DFT results

SG4 predicts that the Sc<sub>3</sub>SiTe<sub>2</sub> (010) surface (space group C2/m) (18.0 Å slab) has a vacuum work function of 3.65 eV.
DFT-r2SCAN gives Sb incorporated on the Se sublattice (site 2 of 2) in Zn<sub>8</sub>S<sub>3</sub>Se<sub>2</sub>Te<sub>3</sub> (space group Pm) (1 out of 4) an a-axis length of 6.981 angstrom, a unit-cell parameter b of 4.083 angstrom, a c lattice constant of 13.60 angstrom, an average distance from the impurity site to the 4 nearest atoms of 2.581 angstrom and a lattice volume change on a per-atom basis of 1.215 %.
SG4 predicts that a neutral Au interstitial in Sr<sub>3</sub>Pd<sub>8</sub>Au (space group C2/m) (36 atoms/cell) (remark: doubtful: a label or description may not fit the structure that was computed) has a density of electronic states g(E) within roughly 0.4 eV on either side of the Fermi level of 0.634 states/eV per atom.
optB88-vdW predicts that a neutral Ba-on-Ca antisite in Ba5Ca (space group Amm2) (36-atom cell, Ca-rich) (remark: doubtful: it includes the strain energy of another functional's geometry) has an E<sub>form</sub> of -0.13 eV.